According to WC, BaSr<sub>4</sub>La<sub>4</sub> (#139) (remark: doubtful: it includes the strain energy of another functional's geometry) has an E<sub>form</sub> of 0.13 eV per atom.

At the GGA-PBEsol level, NbCuTe<sub>2</sub> (#11) shows an E<sub>form</sub> of -0.35 eV per atom.